| crystal | symmetry | system | theory | remark | m_h* (harmonic average over directions) [mₑ] |
|---|---|---|---|---|---|
| Al3GaSe4 | - | sheet | PBE | doubtful | 3.418 |
| KNa3In4Te8 | P422 | - | PBEsol+D3(BJ) | - | 0.518 |